Calculations on Ca3MoN4 (Pmn21) with r²SCAN shifted to the HSE06 gap yield an a-axis refractive index at 589 nm of 2.43, a n (E ∥ b, λ = 589 nm) of 2.42 and a c-axis refractive index at 589 nm of 2.38. With r2SCAN, we obtain for Sc5Pd6In (Immm) a Sc 3d orbital occupancy per atom of 1.7, a Sc 3d-band center vs. EF (occupied states) of -2.50 eV, a Pd 4d orbital occupancy per atom of 9.3, a Pd 4d-band center vs. EF (occupied states) of -3.62 eV, an In 5s orbital occupancy per atom of 1.2 and an In 5s-band center vs. EF (occupied states) of -6.14 eV. Calculations on K4CaNp3O12 (Im-3m) with r²SCAN+U yield a first-neighbor distance r(Np–O) of 1.93 Å, a first-neighbor distance r(Ca–O) of 2.34 Å and a first-neighbor distance r(K–O) of 3.02 Å. With r2SCAN, we obtain for BaCu2Si (Pmmn) a bulk modulus of 62 GPa.